Simulation summary

Within HSE06, the ScY$_{4}$La$_{4}$(001) surface in I4/mmm (thickness t = 5.1 Å) (remark: doubtful) is found to have a N(E) within ~0.2 eV of E$_{F}$ of 1.208 states/eV per atom. TiZnGa in P63/mmc was studied in PBEsol, where its N(E) within ~0.2 eV of E$_{F}$ equals 0.406 states/eV per atom, its Voigt–Reuss–Hill shear modulus equals 86.64 GPa, its VRH Young's modulus equals 211.2 GPa, its c$_{11}$ equals 246.5 GPa, its c$_{12}$ equals 83.23 GPa and its c$_{13}$ equals 66.30 GPa. the W$_{5}$V$_{4}$(010) surface in C2/m (thickness t = 4.3 Å) was studied in r2SCAN, where its N(E) within ~0.2 eV of E$_{F}$ equals 1.358 states/eV per atom. Within HSE06, the In$_{5}$Ti$_{2}$(100) surface in P4/mbm (thickness t = 5.0 Å) is found to have a N(E) within ~0.2 eV of E$_{F}$ of 0.957 states/eV per atom. the Zn$_{3}$Pd(100) surface in I4/mmm (thickness t = 9.4 Å) was studied in r2SCAN (remark: doubtful), where its N(E) within ~0.2 eV of E$_{F}$ equals 0.242 states/eV per atom. Within optB88-vdW, the CuRh$_{2}$Mg$_{3}$(101) surface in P4/mmm (thickness t = 11.9 Å) is found to have a N(E) within ~0.2 eV of E$_{F}$ of 0.424 states/eV per atom. The (001) surface of ZrAg4 in Immm (7.3 Å film) was studied in HISS, where its N(E) within ~0.2 eV of E$_{F}$ equals 0.385 states/eV per atom. Within vdW-DF3-opt1, the Sc$_{2}$O(11-20) surface in P-3m1 (thickness t = 6.4 Å) is found to have a N(E) within ~0.2 eV of E$_{F}$ of 1.131 states/eV per atom. Within PBEsol, the AlGa$_{2}$Rh$_{4}$Y(10-10) surface in R-3m (thickness t = 6.2 Å) is found to have a N(E) within ~0.2 eV of E$_{F}$ of 0.434 states/eV per atom. Within HSE06, the CaBa$_{3}$(11-20) surface in P-6m2 (thickness t = 6.3 Å) (remark: doubtful: a label or description may not fit the structure that was computed) is found to have a N(E) within ~0.2 eV of E$_{F}$ of 1.250 states/eV per atom. the Co$_{4}$TiGe$_{6}$(001) surface in I-42m (thickness t = 12.7 Å) was studied in r2SCAN, where its N(E) within ~0.2 eV of E$_{F}$ equals 0.571 states/eV per atom. Within HSE12, a (010) thin film of BiPd$_{4}$Pt (thickness t ≈ 8 Å (ordered-cell indices), Zn substitution at the outermost Pd sites) is found to have a N(E) within ~0.2 eV of E$_{F}$ of 0.317 states/eV per atom. the AlCo$_{2}$Fe$_{2}$(0001) surface in R-3m (thickness t = 4.1 Å) was studied in PBEsol, where its N(E) within ~0.2 eV of E$_{F}$ equals 0.725 states/eV per atom, its spin polarization P close to the Fermi level equals -44.25 %, its largest on-site spin moment equals 2.827 μ_B, its E$_{MAE}$ (easy axis > 0) equals -0.031 meV per atom, its magnetocrystalline anisotropy energy per unit film area (positive for an easy axis) equals -0.181 mJ/m² and its orbital magnetic moment μ$_{L}$ of the most magnetic species equals 0.062 μ_B. Within r2SCAN, CoZrGe in P4/nmm is found to have a N(E) within ~0.2 eV of E$_{F}$ of 0.747 states/eV per atom. Within LDA, the Ni$_{7}$Zr$_{2}$(001) surface in C2/m (thickness t = 17.9 Å) is found to have a N(E) within ~0.2 eV of E$_{F}$ of 1.005 states/eV per atom. A (010) thin film of Pt$_{2}$B (~8 Å thick, outermost Pt replaced by Pd) was studied in TM (remark: doubtful), where its N(E) within ~0.2 eV of E$_{F}$ equals 0.345 states/eV per atom. the NiCr$_{4}$(001) surface in Fmmm (thickness t = 9.9 Å) was studied in LDA, where its N(E) within ~0.2 eV of E$_{F}$ equals 1.188 states/eV per atom. The (110) surface of Mg4Sc3Ag in P4/mmm (7.4 Å film) was studied in LDA, where its N(E) within ~0.2 eV of E$_{F}$ equals 1.224 states/eV per atom. Within LDA, the Sc$_{4}$Y(110) surface in I4/m (thickness t = 10.4 Å) is found to have a N(E) within ~0.2 eV of E$_{F}$ of 2.154 states/eV per atom. Within HSE12, a (010) thin film of InTi$_{4}$ (~8 Å slab cut parallel to the {001} planes of the tetragonal parent structure) (remark: doubtful: the cells may be in different spin or electronic states, so their differences needn't come from the stated change) is found to have a N(E) within ~0.2 eV of E$_{F}$ of 0.775 states/eV per atom. Within r2SCAN-L, Y2GeAs in Cmcm is found to have a N(E) within ~0.2 eV of E$_{F}$ of 0.345 states/eV per atom. Within HSE06, MoTi$_{2}$Ge$_{6}$ in C222 is found to have a N(E) within ~0.2 eV of E$_{F}$ of 0.247 states/eV per atom. Al$_{2}$AuZr$_{2}$ in P4/mbm was studied in r2SCAN, where its N(E) within ~0.2 eV of E$_{F}$ equals 0.315 states/eV per atom. Within TM, CoIr in P-3m1 is found to have a N(E) within ~0.2 eV of E$_{F}$ of 0.951 states/eV per atom, a Fermi-surface average of v$_{F}$ of 3.797 10⁵ m/s, a spin polarization P close to the Fermi level of -1.17 % and a largest on-site spin moment of 1.717 μ_B.